DFT results

HSE run on Cu2HgGeSe2Te2 [C2], Au substituting for Hg, 1 in 4 finished: energy of substitution = 0.9 eV
r2SCAN+SOC run on Hg6 S1 Se2 Te3 [No. 1], antimony-on-tellurium substitution (Sb_{Te}) (site 1 of 3), 1 out of 9 (remark: doubtful: it includes the strain energy of another functional's geometry) finished: energy of substitution = 0.9 eV
r²SCAN run on ordered HgS0.25Te0.75 [No. 160], indium-on-mercury substitution (In_{Hg}) (site 4 of 4), 1 out of 16 finished: energy of substitution = -0.7 eV
GGA-PBEsol run on Co2B [I4/mcm], Be substituting for Co, 1 in 16 finished: energy of substitution = -0.4 eV
GGA-PBEsol run on Cu1 Ge1 Sc1 [No. 157], tin-on-germanium substitution (Sn_{Ge}) (next to 3 Cu and 6 Sc), 1 out of 9 finished: energy of substitution = 0.9 eV
DFT-LDA run on fcc RuH, iron-on-ruthenium substitution (Fe_{Ru}), 1 out of 16 (remark: doubtful: it includes the strain energy of another functional's geometry) finished: energy of substitution = -0.1 eV
SOGGA run on rock-salt ScS [Fm-3m], Mn substituting for Sc, 1 in 16 finished: energy of substitution = 3.0 eV
r²SCAN run on Ta3 W1 [No. 123], hafnium-on-tungsten substitution (Hf_{W}), 1 out of 8 finished: energy of substitution = 0.5 eV
PET-OMat-S (machine-learned potential) run on LiC2HO2 [No. 2], nitrogen-on-carbon substitution (N_{C}) (next to 1 H), 1 out of 12 finished: energy of substitution = -0.6 eV
SOGGA run on L12-ordered CoPt3, zinc-on-cobalt substitution (Zn_{Co}), 1 out of 8 (remark: doubtful: it includes the strain energy of another functional's geometry) finished: energy of substitution = -1.1 eV
PET-OMat-S (machine-learned potential) run on S4 Se4 Ta1 W3 [No. 25], arsenic-on-selenium substitution (As_{Se}) (next to 3 W), 1 out of 8 (remark: doubtful: it includes the strain energy of another functional's geometry) finished: energy of substitution = 1.2 eV
r²SCAN run on α-CdP2, tellurium-on-phosphorus substitution (Te_{P}) (site 2 of 2), 1 out of 16 finished: energy of substitution = 1.5 eV
r2SCAN+SOC run on Mg1 P1 Pt5 [No. 123], antimony-on-phosphorus substitution (Sb_{P}), 1 out of 4 (remark: doubtful: it includes the strain energy of another functional's geometry) finished: energy of substitution = 1.6 eV
r2SCAN-L run on Ca2Pt3PdAl4 [P-4m2], Ir substituting for Pt (4-fold site), 1 in 12 (remark: doubtful: it includes the strain energy of another functional's geometry) finished: energy of substitution = 0.4 eV
PET-OMAD-S (machine-learned potential) run on Cu2 Hg1 Sn1 Te4 [No. 121], zinc-on-copper substitution (Zn_{Cu}), 1 out of 8 finished: energy of substitution = -0.4 eV
GGA-PBEsol run on shandite-type Ni3In2Se2, platinum-on-nickel substitution (Pt_{Ni}), 1 out of 12 finished: energy of substitution = -0.1 eV
r²SCAN run on As1 Te2 [No. 12], chlorine-on-tellurium substitution (Cl_{Te}) (3-fold site), 1 out of 24 (remark: doubtful: the cell's symmetry or starting geometry may have kept it from a lower structure) finished: energy of substitution = -1.2 eV
DFT-LDA run on Ge1 Se6 Ti1 [No. 2], zirconium-on-titanium substitution (Zr_{Ti}), 1 out of 4 (remark: doubtful: it includes the strain energy of another functional's geometry) finished: energy of substitution = -0.5 eV
DFT-LDA run on Mg3Sc2Ru [P4/mmm], Cd substituting for Mg (next to 12 Mg), 1 in 27 (remark: doubtful: it includes the strain energy of another functional's geometry) finished: energy of substitution = -0.3 eV
r2SCAN+SOC run on C1 Hf1 N1 Ti1 [No. 25], bismuth-on-titanium substitution (Bi_{Ti}) (next to 2 C and 4 N), 1 out of 8 (remark: doubtful: it includes the strain energy of another functional's geometry) finished: energy of substitution = 7.9 eV
DFT-LDA run on Cd2 Pb4 Sn1 Te7 [No. 8], antimony-on-lead substitution (Sb_{Pb}) (site 2 of 4), 1 out of 12 finished: energy of substitution = 0.7 eV
DFT-LDA run on Al7 La3 Mg2 [No. 166], zinc-on-aluminum substitution (Zn_{Al}) (7-fold site), 1 out of 28 (remark: doubtful: it includes the strain energy of another functional's geometry) finished: energy of substitution = 0.0 eV
GGA-PBEsol run on Al4 Cu1 La2 Pd3 [No. 115], lithium-on-copper substitution (Li_{Cu}), 1 out of 4 finished: energy of substitution = 0.3 eV
r²SCAN run on Au9 Mg2 Zn1 [No. 123], mercury-on-gold substitution (Hg_{Au}) (site 1 of 4), 1 out of 18 finished: energy of substitution = 0.5 eV